Calculated properties

Calculations on trigonal Li$_{2}$ZrF$_{6}$ with rVV10 (remark: without LO-TO splitting) yield a highest-frequency Γ mode without LO–TO splitting of 561 cm-1.